Mg<sub>2</sub>Cd<sub>2</sub>HgTe<sub>5</sub> in Imm2, No. 44, (100) facet, 9.2 Å film by PBEsol => conduction band minimum below the vacuum level 3.82 eV